Crystal  Symmetry  Method  Cell volume per atom [Å^3/atom]
PtIn6Si2O9  Fm-3m, No. 225  r2SCAN  13.7